| crystal | space group | functional | remark | energy of mixing ΔE_mix (reference states: PbRuO3 and PbTiO3, both in space group P21/m) [meV/atom] |
|---|---|---|---|---|
| Pb2TiRuO6 | No. 6 | rVV10 | doubtful: the cell and its end members may not have kept one structure | 22.57 |